the reaction Ru(EtCp)2* + H* → Ru(EtCp)* + EtCpH* on Al-terminated RuAl(100) (EtCpH: 1-ethylcyclopentadiene) was studied in rev-vdW-DF2 (remark: this method missed its lab check; only an estimate, as no saddle converged), where its activation barrier from the separately adsorbed reactants equals 2.28 eV.